When the second transition state in the aqueous cleavage of the B-O bond of B(OH)2-OSi(OH)3 (a cluster model of borosilicate glass) by water (2 further explicit waters, in pure water, associative path; at this point: 3 H transfers) is calculated with B3LYP-D4/C-PCM, the d(B–O) for the bond to the leaving group is 1.593 Å and the absolute value of the imaginary frequency is 615 cm⁻¹.